* rhombohedral Al2 Ga2 N1 P3 in R3m, no. 160, neutral V$_{\mathrm{P}}$ (next to 3 Al and 1 Ga), 32-atom supercell, referenced to the pure elements: DFT-PBEsol formation enthalpy 3.13 eV
* orthorhombic Bi2 Hf1 Mg1 Ni2 in Fdd2, no. 43, neutral Hf$_{\mathrm{Bi}}$, 24-atom supercell, referenced to the pure elements: TM (remark: doubtful: it includes the strain energy of another functional's geometry) formation enthalpy 1.90 eV
* rhombohedral Ba1 Mg1 Pd1 Zn1 in R3m, no. 160, neutral Pd$_{\mathrm{i}}$, 32-atom supercell, referenced to the pure elements: DFT-HSE06 (remark: doubtful: it includes the strain energy of another functional's geometry) formation enthalpy -0.46 eV
* tetragonal Al6 Co1 Rh3 Ru2 in I4/mmm, no. 139, neutral Co$_{\mathrm{Rh}}$ (site 1 of 2), 24-atom supercell, referenced to the pure elements: DFT-HSE06 (remark: doubtful: it includes the strain energy of another functional's geometry) formation enthalpy 2.00 eV
* monoclinic Al1 In1 N3 Sc1 in P2/m, no. 10, neutral V$_{\mathrm{N}}$ (next to 1 Al, 3 In and 2 Sc), 48-atom supercell, referenced to the pure elements: r2SCAN+D3(BJ) formation enthalpy 3.11 eV
* hexagonal Ga2 Hf6 Ru1 in P$\bar{6}$2m, no. 189, neutral V$_{\mathrm{Hf}}$ (14-fold site), 27-atom supercell, referenced to the pure elements: DFT-r2SCAN formation enthalpy 2.75 eV
* trigonal Hg1 S2 Se2 Zn3 in P3m1, no. 156, neutral Se$_{\mathrm{S}}$ (site 2 of 4), 48-atom supercell, referenced to the pure elements: DFT-PBEsol formation enthalpy 0.25 eV
* orthorhombic Al12 Co1 Fe1 in Amm2, no. 38, neutral Co$_{\mathrm{Al}}$ (next to 10 Al and 1 Fe), 28-atom supercell, referenced to the pure elements: PET-OMat-S (machine-learned potential) formation enthalpy -0.89 eV
* Hf3Zr4TiN8 in Cm, neutral Hf-on-Zr antisite (site 1 of 4), 48-atom cell, from the pure elements: PET-OMAD-S (machine-learned potential) formation enthalpy 0.05 eV
* monoclinic Al3 As8 B4 In1 in Cm, no. 8, neutral As$_{\mathrm{B}}$ (site 2 of 4), 48-atom supercell, referenced to the pure elements: DFT (LDA) (remark: doubtful: it includes the strain energy of another functional's geometry) formation enthalpy 0.14 eV
* tetragonal Ga2 In6 Sr1 in P4/mmm, no. 123, neutral C$_{\mathrm{i}}$, 36-atom supercell, referenced to the pure elements: DFT-PBEsol (remark: doubtful) formation enthalpy 2.82 eV
* cubic Cu1 Ir1 Mo6 in Pm$\bar{3}$, no. 200, neutral Mo$_{\mathrm{Ir}}$, 32-atom supercell, referenced to the pure elements: DFT-HSE06 (remark: doubtful: it includes the strain energy of another functional's geometry) formation enthalpy 0.79 eV
* monoclinic Bi3 La6 Sb1 Te2 in C2/m, no. 12, neutral V$_{\mathrm{Bi}}$ (site 2 of 2), 36-atom supercell, referenced to the pure elements: DFT-HSE06 (remark: doubtful: it includes the strain energy of another functional's geometry) formation enthalpy 3.58 eV
* Cd2 Cl6 Mg1, neutral V$_{\mathrm{Cl}}$ (next to 3 Cd) in a sheet, 27-atom supercell, referenced to the pure elements: MS1 (remark: doubtful: it includes the strain energy of another functional's geometry) formation enthalpy 3.27 eV
* rhombohedral Hg2 S3 Se2 Zn3 in R3m, no. 160, neutral Zn$_{\mathrm{i}}$, 40-atom supercell, referenced to the pure elements: optPBE-vdW formation enthalpy 1.77 eV
* CaMg4Rh in Pmma, neutral Mg vacancy (5-fold site), 24-atom cell, from the pure elements: r2SCAN+SOC (remark: doubtful: it includes the strain energy of another functional's geometry) formation enthalpy 1.48 eV
* Pd13In3 in Amm2, neutral Pd vacancy (site 2 of 7), 32-atom cell, Pd-rich: DFT-PBEsol formation enthalpy 1.49 eV
* monoclinic Al1 As3 Ga5 Sb3 in Cm, no. 8, neutral F$_{\mathrm{i}}$, 36-atom supercell, referenced to the pure elements: LAK (remark: doubtful: it includes the strain energy of another functional's geometry) formation enthalpy -2.62 eV
* trigonal Pt2 Rh1 Ru3 in P3m1, no. 156, neutral V$_{\mathrm{Pt}}$ (next to 9 Pt and 3 Ru), 54-atom supercell, referenced to the pure elements: PET-OMat-S (machine-learned potential) formation enthalpy 1.01 eV
* tetragonal Mg1 Nb1 Zn2 in P4/mmm, no. 123, neutral V$_{\mathrm{Zn}}$, 32-atom supercell, referenced to the pure elements: vdW-DF-cx (remark: doubtful: it includes the strain energy of another functional's geometry) formation enthalpy 1.54 eV
* Hf2VS4Se2 in P-3m1, neutral V vacancy, 36-atom cell, from the pure elements: PET-OMat-S (machine-learned potential) (remark: doubtful: it includes the strain energy of another functional's geometry) formation enthalpy 3.45 eV
* triclinic Au10 Ca1 Cu2 in P$\bar{1}$, no. 2, neutral N$_{\mathrm{i}}$, 26-atom supercell, referenced to the pure elements: DFT-PBEsol formation enthalpy 2.29 eV
* tetragonal Ge3 Ni1 Pt4 Sr2 in P$\bar{4}$m2, no. 115, neutral V$_{\mathrm{Ge}}$ (4-fold site), 30-atom supercell, referenced to the pure elements: DFT-PBEsol formation enthalpy 2.18 eV
* SbP in P-1, neutral P interstitial, 36-atom cell, Sb-rich: SOGGA (remark: doubtful: it includes the strain energy of another functional's geometry) formation enthalpy 0.24 eV